crystal, system, functional, shortest bond from adsorbate I to surface O [Å], largest change in I-C bond length on adsorption [Å], largest change in C-F bond length on adsorption [Å]
CF3I on hydroxylated α-Al2O3(0001) with 15.3 bridging OH per nm², "intact molecule, surface coverage 0.73 nm^-2", r2SCAN+rVV10, 2.70, 0.019, 0.008